Computed values

| Compound | Space group | Case | Functional | Remark | Result |
|---|---|---|---|---|---|
| diamond cubic Si | Fd-3m | Ca(i) center, overall spin moment 1 μB when the defect charge is +1, 2 μB when it is 0 | HSE06 hybrid DFT | the spin is unsure; depends on the cell's size; such barriers missed their lab check, and real ones can be far lower | ΔEb for e⁻ capture (Marcus), initial charge state +1 0.01 eV |
| monoclinic HfO2 | P21/c | Re on Hf's site, net spin 2 μB at charge -1 and 3 μB at charge -2 | DD-r2SCAN | a lower electronic state was found; one charge is never the lowest (negative U); the spin is unsure; one vibration describes it poorly; the host also self-traps holes; from an extrapolated curve; such barriers missed their lab check, and real ones can be far lower | Marcus barrier height for hole trapping at the defect with charge -2 0.64 eV |